Simulation summary

Task: estimate the SevenNet-l3i5 (machine-learned potential) result for beryllium difluoride (BeF₂) (No. 122).
Answer: enthalpy of formation -3.32 eV per atom
As measured, BeF2 (quartz type, P3121) has a formation enthalpy of -1026.8 kJ/mol (298 K).

Q: What does PBEsol give for W₆PtGa (No. 200)?
A: The calculated bandgap energy is 0.00 eV.

Task: estimate the LDA result for Sr2SbBr (R-3m).
Answer: calculated E_g (direct) 0.757 eV

Q: What does rVV10 give for W₄S₃Se₅ (No. 156) (under biaxial strain of -1.2% in the (0001) plane)?
A: The strain-induced change in total energy is 4.307 meV atom⁻¹ and the mean in-plane stress (negative in compression) is -2.887 GPa.

Q: What does LDA give for Mg₂NbIn (No. 123)?
A: The volume per atom is 18.5 Å³/atom.

Task: estimate the BLYP+SOC result for Ti₂MoWGe₄Si₄ (No. 21) (remark: doubtful: it includes the strain energy of another functional's geometry).
Answer: enthalpy of formation 0.06 eV per atom

Task: estimate the PBEsol result for HfWSe2Te2 (P-6m2).
Answer: DOS within ~0.2 eV of E_F 0.372 states/eV per atom

Task: estimate the HSE06 result for Na2ThAs2 (P-3m1).
Answer: unit cell dimension a 4.474 Å, unit-cell edge length c 7.592 Å, mass density 5.399 g/cm^3, avg. NN distance r_NN 2.919 Å, min. Na–1NN distance 2.894 Å and maximum first-shell bond length around sodium 3.179 Å

Task: estimate the AM05 result for Pd₄PtAg₄ (No. 139).
Answer: DOS within ~0.2 eV of E_F 0.518 states/eV per atom

Task: estimate the BLYP result for TiSn₃S₈ (No. 166).
Answer: volume per atom 26.0 Å³/atom

Task: estimate the PBEsol+D3(BJ) result for BeZn₃Se₄ (No. 121).
Answer: volume per atom 20.3 Å³/atom

Q: What does vdW-DF2 give for HfPdGe (F-43m) (remark: without LO-TO splitting)?
A: The ω_max(Γ) is 183 cm-1.

Task: estimate the PBEsol result for ZnAlAsS (R3m) (-3.6% biaxial strain in the (0001) plane).
Answer: volume per atom 20.0 Å³/atom

Task: estimate the HISS+SOC result for In₃Zn (No. 221) (remark: doubtful: differences from other cells or methods may come from unequal k-meshes, smearings or other settings).
Answer: DOS within ~0.2 eV of E_F 0.339 states/eV per atom and avg. Fermi velocity v_F 16.28 10⁵ m/s

Q: What does r2SCAN give for YInSSe (No. 160)?
A: The calculated bandgap energy is 0.89 eV.

Task: estimate the HSE06 result for NaLaTi2O6 (C2/m).
Answer: electron band mass 1.17 m_0